DFT results

crystal & space group & system & method & remark & 50% accumulation frequency of the lattice thermal conductivity [THz] & phonon MFP Λ at κ_cum/κL = 50% [nm] \\
\hline
C & Fd-3m & Pt on C's site, charge +2, no free-carrier scattering, 1e20 defects/cm³, 300 K, relaxation-time approximation & r2SCAN + T-matrix and Boltzmann transport & this method missed its lab check on dopants that give free carriers & 14 & 150 \\
GaP & - & Ga vacancy, charge -3, no free-carrier scattering, 1e20 defects/cm³, 300 K, relaxation-time approximation & PBEsol (partly with r2SCAN force constants) + T-matrix and Boltzmann transport & the same calculation in r2SCAN missed its lab check on dopants that give free carriers; the defect's scattering is probably a little low; the change in the bonds probably reaches beyond the atoms calculated; from a small supercell, whose images affect the defect strongly; a lower structure may have been missed; this charge state may not be the stable one & 1.2 & 510 \\
4H-SiC & - & Rh_{C} defect, 4H polytype, quasi-cubic (k) C site, charge +1, no free-carrier scattering, 1e20 defects/cm³, 300 K, relaxation-time approximation & PBEsol (partly with r2SCAN force constants) + T-matrix and Boltzmann transport & the same calculation in r2SCAN missed its lab check on dopants that give free carriers; the defect's scattering is probably a little low; from a small supercell, whose images affect the defect strongly & 3.0 & 200 \\
wurtzite AlN & P63mc & Sb on Al's site, neutral, 1e20 defects/cm³, 300 K, relaxation-time approximation & PBEsol (partly with r2SCAN force constants) + T-matrix and Boltzmann transport & the same calculation in r2SCAN missed its lab check & 6.6 & 42 \\
ZnInGaO4 & R3m & Fe on Zn's site, ordered model, charge +2, 4 unpaired electrons, no free-carrier scattering, 1e20 defects/cm³, 300 K, relaxation-time approximation & r2SCAN + T-matrix and Boltzmann transport & this method missed its lab check on dopants that give free carriers; the defect's scattering is probably a little low; leaves out scattering by the defect's spin or reorientation; the real, disordered material conducts heat much less well & 1.5 & 240 \\
diamond cubic Si & Fd-3m & Mn on Si's site, neutral, 3 unpaired electrons, 1e20 defects/cm³, 300 K, relaxation-time approximation & PBEsol (partly with r2SCAN force constants) + T-matrix and Boltzmann transport & the same calculation in r2SCAN missed its lab check; leaves out scattering by the defect's spin or reorientation; rough, as its electronic state depends on the k-points; rough, as an atom is too loosely held to be harmonic & 4.6 & 27 \\
GaAs & - & F_{i} defect, charge -1, no free-carrier scattering, 1e20 defects/cm³, 300 K, relaxation-time approximation & r2SCAN + T-matrix and Boltzmann transport & this method missed its lab check on dopants that give free carriers; the defect's scattering is probably a little low & 1.8 & 96 \\
zinc-blende BAs & - & B vacancy, charge -3, no free-carrier scattering, 1e20 defects/cm³, 300 K, relaxation-time approximation & r2SCAN + T-matrix and Boltzmann transport & this method missed its lab check on dopants that give free carriers; a lower structure may have been missed; this charge state may not be the stable one & 1.9 & 610 \\
α-Ga2O3 & R-3c & Zr on Ga's site, charge +1, no free-carrier scattering, 1e20 defects/cm³, 300 K, relaxation-time approximation & r2SCAN + T-matrix and Boltzmann transport & this method missed its lab check on dopants that give free carriers; the defect's scattering is probably a little low & 2.5 & 65 \\
corundum (Al2O3) & - & Au_{Al} defect, charge -2, Au relaxed off the site, no free-carrier scattering, 1e20 defects/cm³, 300 K, relaxation-time approximation & HSE06 (partly with r2SCAN force constants) + T-matrix and Boltzmann transport & the same calculation in r2SCAN missed its lab check on dopants that give free carriers; the defect's scattering is probably a little low & 5.3 & 30 \\
zinc-blende GeSi & F-43m & Mn on Si's site, ordered model, neutral, 3 unpaired electrons, 1e20 defects/cm³, 300 K, relaxation-time approximation & r2SCAN + T-matrix and Boltzmann transport & this method missed its lab check; leaves out scattering by the defect's spin or reorientation; rough, as its electronic state depends on the k-points; the real, disordered material conducts heat much less well; sensitive to a small gap between the defect's levels & 1.9 & 99 \\